Computed values

Within r2SCAN meta-GGA, CeAl2Ge2 in P-3m1 is found to have an E_form of -0.51 eV per atom.